Calculated properties

Crystal & Case & Functional & Remark & Solution energy at the most stable site (relative to the free gas, negative if bound, median of 5 cells) [eV] & E$_{sol}$ + ΔZPE (lowest-energy site, free-gas reference, negative if bound, median of 5 cells) [eV] \\
\hline
amorphous GeO$_2$ network & one HF molecule & r²SCAN+rVV10 & not checked against measurements; a learned potential made the glass & -0.70 & -0.62 \\
amorphous LaAlO$_3$ network & one N2 molecule & r²SCAN+rVV10 & not checked against measurements; a learned potential made the glass; in some cells counted from a lower form of the glass & 0.60 & 0.66 \\